Simulation summary

- orthorhombic scandium oxide bromide (ScOBr) (Pmmn): r²SCAN average electron effective mass 1.78 m₀
- monoclinic CuGe2P3 (Cc): r²SCAN average electron effective mass 0.21 m₀
- trigonal GeTe3I2 (P-3m1): r²SCAN average electron effective mass 0.25 m₀
- wurtzite aluminium antimonide (P63mc): r2SCAN+rVV10 average electron effective mass 0.30 m₀ [expt.: AlSb (zincblende, F-43m): electron mass = 0.39 m_e]
- tetragonal AgZnPS4 (I-4): GGA-PBE average electron effective mass 0.35 m₀
- orthorhombic YGaGeO5 (Pbam): r²SCAN average electron effective mass 0.39 m₀
- tetragonal Tl3FeI2F4 (P4/mmm): r²SCAN (remark: or more) average electron effective mass 50.00 m₀
- rhombohedral LiGeBr3 (R3c), carriers: both: HSE06 with spin-orbit coupling where it matters average electron effective mass 1.06 m₀